According to PBEsol, ordered NaAuBaTe1.5Se0.5 in P1 has a ΔEf of -1.02 eV per atom.
At the r²SCAN+SOC level, Sn7Pd5 in I4mm (-4.5% [100] uniaxial strain) shows a density of states within about 0.4 eV of the Fermi energy of 0.345 states/eV per atom.